- β-Si₃N₄ (#176), pair made of a C-on-Si substitution and an interstitial O atom: HSE06 (remark: C_Si–O_i(0) can rearrange into a lower defect; C_Si–O_i can rearrange into a lower defect) metastable transition level ε(0/1−) measured from the VBM 3.15 eV, metastable transition level ε(0/1−) measured down from the CBM 2.62 eV
- RbAuUSe₃ (#63), (010) facet, terminated by a half-occupied layer of Rb over 2 Se: r2SCAN+rVV10 γ_surf 0.36 J m-2
- BaAuSeF (#67), (110) facet, terminated by a half-occupied layer of Au over BaSeF: r2SCAN isotropic part of the surface stress tensor (positive for tension) 0.2 N/m
- BaAg₂SnSe₄ (#23), interstitial H atom, in the growth that favours it most: r2SCAN+rVV10 with HSE06 band edges E_form (EF at midgap) 1.32 eV
- HgZn3S4 (Pmn21), (010) surface, ending in Zn2S2 over S: r2SCAN energy of filled surface states above the top of the valence band 0.12 eV, isotropic part of the surface stress tensor (positive for tension) 0.0 N/m
- ordered AlSb₀.₁₂₅As₀.₈₇₅ (#216), As-on-Al antisite defect, site 16e at 0.13 0.13 0.13: r2SCAN with HSE06 band edges zero-phonon transition energy for hole capture by the q = 0 defect 0.88 eV, Franck-Condon shift dFC for capture of a hole by a center of charge 0 0.15 eV, average phonon energy ⟨ħω⟩ for hole trapping at a defect of charge 0 33 meV, lower limit of the Huang-Rhys parameter for hole capture at q = 0 4.6, classical hole capture barrier from the configuration coordinate diagram (initial charge 0) 0.87 eV, peak emission energy Eem for hole capture at charge 0 (if radiative) 0.73 eV
- 21R-SiC (#160), C self-interstitial, in the growth that favours it most: r2SCAN with HSE06 band edges defect formation energy of the +2 charge state for EF at the valence band edge 4.04 eV, defect formation energy of the +1 charge state for EF at the valence band edge 4.83 eV, defect formation energy of the 0 charge state for EF at the valence band edge 6.43 eV, defect formation energy of the -1 charge state for EF at the valence band edge 9.26 eV, defect formation energy of the -2 charge state for EF at the valence band edge 12.40 eV
- Bi14Mo5O36 (C2), Sn on Bi's site, site 4c at 0.24 0.0 0.81: r2SCAN with HSE06 band edges E_ZPL (electron capture, initial charge 0) 2.00 eV, relaxation energy for electron capture in charge state 0 1.11 eV, average phonon energy for electron capture in charge state 0 47 meV, classical ΔEb for nonradiative electron capture at charge 0 0.18 eV, luminescence band maximum for radiative capture of an electron by the defect with charge 0 0.89 eV, photoluminescence linewidth at 300 K for recombination of a conduction-band electron with the defect in charge state 0 0.63 eV
- FeMo₃S₄ (#2), neutral S vacancy, site 2i at 0.14 0.72 0.89, S-rich: r2SCAN formation energy without structural relaxation 3.73 eV, change in total magnetization 0.0 μ_B
- CaAgSb (#62), O-on-Sb substitution: r2SCAN with HSE06 band edges transition level ε(0/1−) measured from the VBM 0.01 eV, transition level ε(0/1−) measured down from the CBM 0.41 eV
- α-quartz SiO₂ (#154), pair made of a Ga-on-Si substitution and a Ge-on-Si substitution: PBE0 binding energy of the complex for (Ga_Si–Ge_Si)⁰ from Ga_Si⁰ + Ge_Si⁰ (isolated defects minus complex) 0.05 eV
- BaSrLaBiO₆ (#2), (001) facet, terminated by 2 O over LaBi and, on the other side, terminated by O over BaSr, O and O: r2SCAN γ_avg 0.89 J m-2, energy of filled surface states above the top of the valence band 0.39 eV, surface LUMO depth below the bulk conduction band minimum 0.73 eV, isotropic part of the mean tensile surface stress 0.6 N/m
- ZrCuSiAs-type LaZnAsO, La vacancy, in the growth that favours it most: r2SCAN with HSE06 band edges E_form (EF at midgap) 2.18 eV
- Mn₂CoAl₂B₂ (#65), (001) facet, terminated by a half-occupied layer of Mn₂Co over Al₂B₂: r2SCAN magnetization integrated within the sphere around each topmost Mn atom 3.42 μ_B, magnetization integrated within the sphere around each topmost Co atom 1.73 μ_B
- Bi₂NiMnO₆ (#14), (001) facet, terminated by BiO over O, from the bulk band edges: r2SCAN+U CBM depth below vacuum 3.95 eV
- MnInF₃ (#2), (010) facet, terminated by F over In, from the bulk band edges: HSE06 ionization potential 4.67 eV
- Rb2ThF6 (P-62m), self-trapped hole: r2SCAN polaron stabilization energy 1.81 eV, level position above the VBM 4.62 eV, structural distortion energy ΔE_dist 2.81 eV, hopping energy barrier E_hop 0.10 eV
- Y₅Mo₂O₁₂ (#5), neutral Y vacancy, site 4c at 0.19 0.5 0.32, Y-rich: r2SCAN+U formation energy 8.65 eV
- Sr₂SiO₃Cl₂ (#87), (101) facet, terminated by Sr over OCl, from the bulk band edges: HSE06 ionization potential 6.79 eV
- MnSn2 (I4/mcm), neutral Mn vacancy, Mn-rich: r2SCAN formation energy without structural relaxation 0.86 eV, change in total magnetization 4 μ_B
- Bi₁₂SiO₂₀ (#197), O vacancy, site 8c at 0.41 0.41 0.41: DD-RSH-CAM (remark: further charges may be stable) transition level ε(2+/1+) measured from the VBM 3.89 eV, transition level ε(2+/1+) measured down from the CBM 0.38 eV, transition level ε(1+/0) measured from the VBM 4.04 eV, transition level ε(1+/0) measured down from the CBM 0.23 eV
- wurtzite BeO, S-on-O substitution: HSE06 (remark: further charges may be stable) transition level ε(4+/2+) measured from the VBM 0.51 eV, transition level ε(4+/2+) measured down from the CBM 9.07 eV, transition level ε(2+/1+) measured from the VBM 1.50 eV, transition level ε(2+/1+) measured down from the CBM 8.07 eV, transition level ε(1+/0) measured from the VBM 1.57 eV, transition level ε(1+/0) measured down from the CBM 8.01 eV
- MgO (#225), diffusion of interstitial Na, rock-salt, q=+1: HSE06 barrier to long-range migration in three dimensions 0.31 eV
- Sc₃In₃ZrSe₈ (#166), Sc-on-Zr antisite defect, in the growth that favours it most: r2SCAN+rVV10 with HSE06 band edges E_form (EF at midgap) -0.15 eV